Computed values

When a K-on-Cs substitution (K$_\text{Cs}$) in monoclinic CsPbAs in Cm, no. 8 (1-in-12 replacement) is calculated with HSE (remark: doubtful: it includes the strain energy of another functional's geometry), the substitution energy is 0.05 eV. When a Na-on-In substitution (Na$_\text{In}$) (7-fold site) in cubic Pd$_3$In$_7$ in Im$\bar{3}$m, no. 229 (1-in-28 replacement) is calculated with HSE, the substitution energy is 0.77 eV. We ran r²SCAN+rVV10 on Fr2NaAlCl6 in Fm-3m, #225 (remark: doubtful: it includes the strain energy of another functional's geometry) and found that its formation energy is -2.16 eV per atom. When a (0 1 0)-oriented monoclinic CaBiO$_2$Cl surface in P2$_1$/m, no. 11 (8.2 Å slab) is calculated with GGA-PBEsol, the computed smallest direct gap is 3.250 eV. We ran MACE-MPA-0 (machine-learned potential) on a Cd-on-Ge substitution (Cd$_\text{Ge}$) in orthorhombic copper germanium selenide in Imm2, no. 44 (1-in-5 replacement) and found that its substitution energy is -0.31 eV. We ran mTASK on tetragonal BeCdSe$_2$ in I$\bar{4}$2d, no. 122 and found that its computed widest gap near the Fermi level is 3.511 eV and its computed gap between filled and empty levels is 3.511 eV. We ran DFT-LDA on CsMgP in P4/nmm and found that its hole mass (harmonic mean over directions) is 0.848 m_e. When a (100) film of RbCaSb (about 11 Å thick, with Sr for the outermost Ca) is calculated with GGA-PBEsol, the mean distance to the nearest neighbour is 3.255 Å, the height between the outermost atoms is 8.373 Å and the distance from a replaced site to the nearest atom of the rest of the film is 3.101 Å. We ran SevenNet-l3i5 (machine-learned potential) on a neutral Sc vacancy (V$_\text{Sc}$) in monoclinic YSc$_2$AlN$_4$ in C2/m, no. 12 (32-atom cell, chemical potentials of the pure elements) and found that its formation energy is 7.17 eV. When a (0 1 0)-oriented monoclinic InAl$_2$Sb$_3$ surface in Cc, no. 9 (20.0 Å slab) is calculated with HISS+SOC, the computed smallest direct gap is 1.547 eV. When a (0001)-oriented trigonal Co$_2$Ga$_2$Sn surface in P$\bar{3}$m1, no. 164 (9.7 Å slab) is calculated with HSE, the density of states within about 0.2 eV of the Fermi level is 0.516 states/eV per atom. We ran HSE03 on a neutral Cu vacancy (V$_\text{Cu}$) in tetragonal Rh$_3$Cu in I4/mmm, no. 139 (simulation box of 32 atoms) and found that its density of states within about 0.4 eV of the Fermi level is 0.876 states/eV per atom. When tetragonal Mn$_4$FeAl$_5$ in P4/mmm, no. 123 is calculated with r²SCAN, the density of states within about 0.2 eV of the Fermi level is 0.605 states/eV per atom, the spin polarisation near the Fermi level is -47.86 % and the largest spin moment on one atom is 2.634 μB. We ran r²SCAN+D3(BJ)-ATM on Cd2GeSiP4 in I-4 and found that its computed widest gap near the Fermi level is 1.650 eV and its computed gap between filled and empty levels is 1.650 eV. We ran DFT-LDA on monoclinic Sn$_2$Mo$_2$S$_5$Se$_3$ in Cm, no. 8 and found that its computed smallest direct gap is 0.426 eV. When GdNiAl in P-62m is calculated with HISS, the density of states within about 0.2 eV of the Fermi level is 0.523 states/eV per atom, the spin polarisation near the Fermi level is 1.87 % and the largest spin moment on one atom is 7.168 μB. We ran BLYP on a Rh-on-Si substitution (Rh$_\text{Si}$) in cubic calcium metasilicate perovskite in Pm$\bar{3}$m, no. 221 (1-in-8 replacement) and found that its substitution energy is 6.73 eV. We ran r²SCAN on hexagonal Sr$_2$PdGa$_3$ in P$\bar{6}$m2, no. 187 and found that its lattice constant a is 4.327 Å, its lattice constant c is 9.347 Å, its density is 5.378 g/cm³, its mean distance to the nearest neighbour is 2.792 Å and its shortest distance between two atoms is 2.498 Å. We ran r²SCAN on the (0 0 1) face of spodumene (LiAlSi$_2$O$_6$) (7.4 Å slab) and found that its surface energy is 1.65 J/m². We ran GGA-PBEsol on a (1 0 0)-oriented orthorhombic Rh$_5$Ge$_3$ surface in Pbam, no. 55 (13.5 Å slab) and found that its density of states within about 0.2 eV of the Fermi level is 0.668 states/eV per atom. We ran DFT-LDA on cubic Ba$_3$CaO$_4$ in Pm$\bar{3}$m, no. 221 and found that its electron effective mass is 0.48 electron masses. When rhombohedral In$_2$Ga$_4$P$_5$As in R3, no. 146 is calculated with PBEsol+D3(BJ), the computed widest gap near the Fermi level is 0.803 eV and the computed gap between filled and empty levels is 0.803 eV. When a sheet of TeAsI in P21/m (2 layers) is calculated with HISS+SOC, the electron affinity is 4.40 eV. We ran GGA-PBEsol on Ti2MoCo9 in R3m and found that its density of states within about 0.4 eV of the Fermi level is 1.263 states/eV per atom.